Simulation summary

r2SCAN gives K2LiAs (Cmcm) a formation energy from the elements of -0.59 eV/atom.

r2SCAN+U gives monoclinic Co5Ba5O14 (C2) a formation energy from the elements of -1.99 eV/atom.

r2SCAN predicts that monoclinic Cu2Cs4O3 (Cc) has a formation energy from the elements of -1.10 eV/atom.

r2SCAN gives AcCuSn (I41md) a formation energy from the elements of -0.59 eV/atom.

r2SCAN predicts that rhombohedral Bi2PbS4 (R-3m) has a formation energy from the elements of -0.48 eV/atom.

r2SCAN+rVV10 predicts that trigonal AuSbTe (P-3m1) has a formation energy from the elements of -0.05 eV/atom.

r2SCAN+rVV10 predicts that tetragonal Fe4CaP4 (P4/mmm) has a formation energy from the elements of -0.48 eV/atom.

r2SCAN predicts that cubic Pt3Yb (Pm-3m) has a formation energy from the elements of -0.87 eV/atom.

PBE gives triclinic WHf2O7 (P-1) a formation energy from the elements of -2.90 eV/atom.

r2SCAN predicts that tetragonal Pt3GdSi (P4mm) has a formation energy from the elements of -1.14 eV/atom.

r2SCAN predicts that rhombohedral AlV4 (R-3m) has a formation energy from the elements of -0.21 eV/atom.

PBE predicts that monoclinic Fe2K4Cs2O5 (C2/m) has a formation energy from the elements of -1.25 eV/atom.

PBE predicts that CaAlSiH (P3m1) has a formation energy from the elements of -0.40 eV/atom.

r2SCAN gives orthorhombic Zr2ScLiO6 (Pmn2_1) a formation energy from the elements of -3.51 eV/atom.

PBE predicts that tetragonal MgGd2Si2 (P4/mbm) has a formation energy from the elements of -0.71 eV/atom.

r2SCAN+rVV10 predicts that monoclinic OsBiO4 (C2/c) has a formation energy from the elements of -1.29 eV/atom.

PBE gives cubic AlPtLi2 (F-43m) a formation energy from the elements of -0.70 eV/atom.

r2SCAN gives hexagonal ZnBe3Sc2 (P6_3/mmc) a formation energy from the elements of -0.16 eV/atom.

r2SCAN predicts that rhombohedral Cu9Li5S9 (R3m) (spin-unpolarized) has a formation energy from the elements of -0.65 eV/atom.

r2SCAN predicts that hexagonal Ga4YYb (P6/mmm) has a formation energy from the elements of -0.70 eV/atom.

r2SCAN+rVV10 gives orthorhombic PtNa2As (Cmcm) a formation energy from the elements of -0.54 eV/atom.

r2SCAN predicts that CsLaZnTe3 (Cmcm) has a formation energy from the elements of -1.38 eV/atom.

PBE predicts that monoclinic Sr2CN2Cl2 (C2/m) has a formation energy from the elements of -1.60 eV/atom.

r2SCAN+rVV10 predicts that orthorhombic BeGdCsTe3 (Cmcm) has a formation energy from the elements of -1.22 eV/atom.

r2SCAN+D4 gives monoclinic GeHCl3 (P2_1/c) a formation energy from the elements of -0.85 eV/atom.

r2SCAN predicts that tetragonal Cd3Cu2O4Cl2 (I4/mmm) has a formation energy from the elements of -0.97 eV/atom.

r2SCAN+D4 gives triclinic S2O3Cl4 (P-1) a formation energy from the elements of -0.71 eV/atom.

PBE predicts that tetragonal Os2Re2PrB4 (P-4) has a formation energy from the elements of -0.34 eV/atom.

PBE predicts that monoclinic SrI2O6 (C2/c) has a formation energy from the elements of -1.03 eV/atom. Experiment gives SrI2O6 (P-1) a formation enthalpy of -1019.2 kJ/mol (298 K).

r2SCAN+U+rVV10 predicts that rhombohedral Mn3Tl2Cl8 (R-3m) has a formation energy from the elements of -1.47 eV/atom.

r2SCAN gives K2FeCuSb2 (P-4m2) a formation energy from the elements of -0.28 eV/atom.

r2SCAN predicts that orthorhombic CrCoNa2O4 (Imma) has a formation energy from the elements of -1.89 eV/atom.